DFT results

Formula; Case; Method; Remark; Core-level Cu 2p3/2 binding energy (from the Fermi level, calibrated to one measured line) [eV]; Core-level Cu 2p3/2 binding-energy shift (relative to the substrate's own line) [eV]
bare Cu(111) slab; "surface Cu atom (bonded to H and 9 Cu, and to Si of the adsorbate; 0.1 Å above the adsorbate-free surface's top heavy atom; one of 2 alike) beside intact adsorbed SiH3Cl, surface coverage 1.14 nm⁻²"; RPBE ΔSCF on r2SCAN+rVV10 geometries; "its lab check passed, but had no case like this; at best metastable, as a reacted form is lower"; 933.42; 0.61